Calculated properties

- Ag7Cu3(110) in P4/mmm, 4.0 Å film: optB88-vdW (remark: doubtful: it includes the strain energy of another functional's geometry) surface energy per unit area 1.30 J m-2
- ZrTiPd2 in P4/mmm, (110) surface, 13.0 Å film: LDA (remark: doubtful: it includes the strain energy of another functional's geometry) surface energy per unit area 1.83 J m-2
- K2Ti2O5 (potassium dititanate) in C2/m, (010)-oriented surface, 7.5 Å film: r2SCAN+D3(BJ)-ATM (remark: doubtful: it includes the strain energy of another functional's geometry) surface energy per unit area 0.72 J m-2
- HoTiGe(001) in P4/nmm, 7.6 Å film: PBEsol+U (remark: doubtful: it includes the strain energy of another functional's geometry) surface energy per unit area 1.73 J m-2
- Rh2Pd(100) in I4/mmm, 6.7 Å film: PET-MAD-S 1.6 (machine-learned potential) surface energy per unit area 2.36 J m-2
- Ta4Mo(001) in I4/mmm, 8.2 Å film: LDA (remark: doubtful: it includes the strain energy of another functional's geometry) surface energy per unit area 3.41 J m-2
- Ga3AlN2P2 in R3m, (11-20) surface, 3.5 Å film: HSE06 (remark: doubtful: it includes the strain energy of another functional's geometry) surface energy per unit area 0.39 J m-2
- Ti2AlC(11-20) in R3m, 7.6 Å film: HISS (remark: doubtful: it includes the strain energy of another functional's geometry) surface energy per unit area 2.71 J m-2